neodymium gallium garnet (Nd3Ga5O12) / r2SCAN / change of the mean refractive index with pressure: -0.86 10⁻³ per GPa / largest stress-optic coefficient: 3.24 per TPa / largest acousto-optic figure of merit for longitudinal sound: 0.53 10⁻¹⁵ s³/kg / largest Brillouin figure n⁷p²/ρv: 1.7 10⁻⁹ m² s/kg
Zn2PI (I-42d) / r2SCAN+rVV10 / change of the mean refractive index with pressure: 10.03 10⁻³ per GPa / largest stress-optic coefficient: 30.1 per TPa / largest acousto-optic figure of merit for longitudinal sound: 11.79 10⁻¹⁵ s³/kg / largest Brillouin figure n⁷p²/ρv: 407.2 10⁻⁹ m² s/kg
Si3As4O12 (C2) / r2SCAN+rVV10 / change of the mean refractive index with pressure: 21.37 10⁻³ per GPa / largest stress-optic coefficient: 27.6 per TPa / largest acousto-optic figure of merit for longitudinal sound: 39.71 10⁻¹⁵ s³/kg / largest Brillouin figure n⁷p²/ρv: 847.6 10⁻⁹ m² s/kg
Cu3AlGeS5 (P1) / r2SCAN / change of the mean refractive index with pressure: -15.31 10⁻³ per GPa / largest stress-optic coefficient: 39.81 per TPa / largest acousto-optic figure of merit for longitudinal sound: 73.76 10⁻¹⁵ s³/kg / largest Brillouin figure n⁷p²/ρv: 753.1 10⁻⁹ m² s/kg
germylrubidium (RbGeH3) (R3m) / r2SCAN+rVV10 / change of the mean refractive index with pressure: 108.36 10⁻³ per GPa / largest acousto-optic figure of merit for longitudinal sound: 323.47 10⁻¹⁵ s³/kg / largest Brillouin figure n⁷p²/ρv: 3223.9 10⁻⁹ m² s/kg
sodium trisulfide (Na2S3) (Cmc2_1) / r2SCAN+rVV10 / change of the mean refractive index with pressure: 46.32 10⁻³ per GPa / largest stress-optic coefficient: 57.8 per TPa / largest acousto-optic figure of merit for longitudinal sound: 88.39 10⁻¹⁵ s³/kg / largest Brillouin figure n⁷p²/ρv: 3536.9 10⁻⁹ m² s/kg
potassium indium sulfide (KInS2) (R-3m) / r2SCAN+rVV10 / change of the mean refractive index with pressure: 1.47 10⁻³ per GPa / largest stress-optic coefficient: 8.42 per TPa / largest acousto-optic figure of merit for longitudinal sound: 1.69 10⁻¹⁵ s³/kg / largest Brillouin figure n⁷p²/ρv: 88.0 10⁻⁹ m² s/kg
potassium sodium copper sulfide (KNaCu6S4) (R-3m) / r2SCAN+rVV10 / change of the mean refractive index with pressure: 66.14 10⁻³ per GPa / largest stress-optic coefficient: 35.14 per TPa / largest acousto-optic figure of merit for longitudinal sound: 147.67 10⁻¹⁵ s³/kg / largest Brillouin figure n⁷p²/ρv: 3511 10⁻⁹ m² s/kg
thallium lanthanum tungsten oxide (TlLaW2O8) (C2/c) / r2SCAN+rVV10 / change of the mean refractive index with pressure: 9.25 10⁻³ per GPa / largest stress-optic coefficient: 7.92 per TPa / largest acousto-optic figure of merit for longitudinal sound: 18.60 10⁻¹⁵ s³/kg / largest Brillouin figure n⁷p²/ρv: 436 10⁻⁹ m² s/kg
Cs4TeI2 (I4/mmm) / r2SCAN+rVV10 / change of the mean refractive index with pressure: 41.11 10⁻³ per GPa / largest stress-optic coefficient: 14.33 per TPa / largest acousto-optic figure of merit for longitudinal sound: 32.66 10⁻¹⁵ s³/kg / largest Brillouin figure n⁷p²/ρv: 293 10⁻⁹ m² s/kg
Na2GeBrCl3 (Cm) / r2SCAN+rVV10 / change of the mean refractive index with pressure: 76.23 10⁻³ per GPa / largest stress-optic coefficient: 111.82 per TPa / largest acousto-optic figure of merit for longitudinal sound: 667.79 10⁻¹⁵ s³/kg / largest Brillouin figure n⁷p²/ρv: 5105 10⁻⁹ m² s/kg
CdZn2(CN2)3 (F222) / r2SCAN / change of the mean refractive index with pressure: 5.01 10⁻³ per GPa / largest stress-optic coefficient: 61.43 per TPa / largest acousto-optic figure of merit for longitudinal sound: 3.14 10⁻¹⁵ s³/kg / largest Brillouin figure n⁷p²/ρv: 195.9 10⁻⁹ m² s/kg
bismuth oxide (Bi2O3) (C2/c) / r2SCAN+rVV10 / change of the mean refractive index with pressure: 38.16 10⁻³ per GPa / largest stress-optic coefficient: 16.75 per TPa / largest acousto-optic figure of merit for longitudinal sound: 107.60 10⁻¹⁵ s³/kg / largest Brillouin figure n⁷p²/ρv: 944.9 10⁻⁹ m² s/kg
titanite (calcium titanium silicate) (C2/c) / r2SCAN+rVV10 / change of the mean refractive index with pressure: 0.71 10⁻³ per GPa / largest stress-optic coefficient: 8.16 per TPa / largest acousto-optic figure of merit for longitudinal sound: 0.35 10⁻¹⁵ s³/kg / largest Brillouin figure n⁷p²/ρv: 71.0 10⁻⁹ m² s/kg
YAsO3 (P2_1/c) / r2SCAN+rVV10 / change of the mean refractive index with pressure: 11.12 10⁻³ per GPa / largest acousto-optic figure of merit for longitudinal sound: 12.00 10⁻¹⁵ s³/kg / largest Brillouin figure n⁷p²/ρv: 339 10⁻⁹ m² s/kg
Cs2TeSe2 (Cmc2_1) / r2SCAN+rVV10 / change of the mean refractive index with pressure: 161.35 10⁻³ per GPa / largest stress-optic coefficient: 176.2 per TPa / largest acousto-optic figure of merit for longitudinal sound: 951.01 10⁻¹⁵ s³/kg / largest Brillouin figure n⁷p²/ρv: 14380.8 10⁻⁹ m² s/kg